{"compound": "an O vacancy near the interface of Si4O5N2 on Si(001)", "system": "1.9 Å into the amorphous Si4O5N2 from interface 1, total charge 0, reaction: Si-Si + HF → Si-F + H-Si", "method": "r2SCAN", "remark": "one path at one site in one model; not checked against measurements", "E_IS relative to neutral site + HF(g) [eV]": 0.27, "E_TS − E(site⁰) − E(HF, gas) [eV]": 0.88, "formation energy of the final state from the neutral site and gas-phase HF [eV]": -1.33}
{"compound": "a regular Al-O bond near the interface of amorphous Al2O3 on SnO(001)", "system": "0.4 Å into the amorphous Al2O3 from interface 1, total charge 0, reaction: Al-O + HF → Al-F + H-O", "method": "HISS", "remark": "one path at one site in one model; the bonds that change differ from those named; an end point may not be fully relaxed; may include a change elsewhere in the stack; the path dips below its start; not checked against measurements", "E_IS relative to neutral site + HF(g) [eV]": 0.25}
{"compound": "near-interface O vacancy in GeO2/Ge(001)", "system": "5.1 Å into the amorphous GeO2 from interface 2, total charge 0, reaction: Ge-Ge + HF → Ge-F + H-Ge", "method": "r2SCAN", "remark": "one path at one site in one model; may include a change elsewhere in the stack; not checked against measurements", "E_IS relative to neutral site + HF(g) [eV]": -0.52, "E_TS − E(site⁰) − E(HF, gas) [eV]": 0.70, "formation energy of the final state from the neutral site and gas-phase HF [eV]": -1.35}
{"compound": "O vacancy close to the SiO2/GaN interface for the two polar orientations of GaN", "system": "3.0 Å into the amorphous SiO2 from interface 1, the Ga face, (0001), of GaN against SiO2, total charge 0, reaction: among the atoms of Si-Si + HF, a step that breaks Ga-F, Si-Si and O-H and forms Ga-H, Si-F and Si-F", "method": "r2SCAN", "remark": "one path at one site in one model; not checked against measurements", "E_IS relative to neutral site + HF(g) [eV]": -1.20, "formation energy of the final state from the neutral site and gas-phase HF [eV]": -2.40}
{"compound": "regular Hf-O bond near the interface of an orthorhombic HfO2(100) film on amorphous SiO2", "system": "0.6 Å into the orthorhombic HfO2 from interface 1, total charge 0, reaction: Hf-O + HF → Hf-F + H-O", "method": "HISS", "remark": "one path at one site in one model; not checked against measurements", "E_IS relative to neutral site + HF(g) [eV]": -0.32, "E_TS − E(site⁰) − E(HF, gas) [eV]": -0.01, "formation energy of the final state from the neutral site and gas-phase HF [eV]": -0.61}
{"compound": "oxygen vacancy near the interface between a HfO2/SiO2 stack and Si0.5Ge0.5(001) strained to the silicon lattice", "system": "0.3 Å into the Si0.5Ge0.5 from interface 1, the upper (001) face of Si0.5Ge0.5 against SiO2, total charge 0, reaction: Si-Si + HF → Si-F + H-Si", "method": "RPBE", "remark": "one path at one site in one model; an end point may not be fully relaxed; the path dips below its start; not checked against measurements", "E_IS relative to neutral site + HF(g) [eV]": 1.00}
{"compound": "V_O near the a-Al2O3/a-SiO2 interface", "system": "0.9 Å into the amorphous SiO2 from interface 1, total charge 0, reaction: Si-Si + HF → Si-F + H-Si", "method": "r2SCAN", "remark": "one path at one site in one model; not checked against measurements", "E_IS relative to neutral site + HF(g) [eV]": -0.34, "E_TS − E(site⁰) − E(HF, gas) [eV]": 1.47, "formation energy of the final state from the neutral site and gas-phase HF [eV]": -0.39}
{"compound": "V_O near the interface of orthorhombic Hf0.5Zr0.5O2 with its (100) face on amorphous SiO2", "system": "1.8 Å into the amorphous SiO2 from interface 1, total charge 0, reaction: Si-Si + HF → Si-F + H-Si", "method": "r²SCAN+rVV10", "remark": "one path at one site in one model; an end point may not be fully relaxed; may include a change elsewhere in the stack; not checked against measurements", "E_IS relative to neutral site + HF(g) [eV]": -0.70, "E_TS − E(site⁰) − E(HF, gas) [eV]": 0.97}